## BeAg₂GeS₄ (space group I4̄), carriers: holes
HSE06 with spin-orbit coupling where it matters, at 300 K results
m*_DOS,h (HSE06): 1.81 m_0

## ordered GaSe₀.₅S₀.₅ (space group P3̄m1)
HSE06 with spin-orbit coupling where it matters, at 300 K results
m*_DOS,h (HSE06): 0.91 m_0

## SnHgS₃ (space group C222₁)
HSE06 with spin-orbit coupling where it matters, at 300 K results
m*_DOS,h (HSE06): 1.55 m_0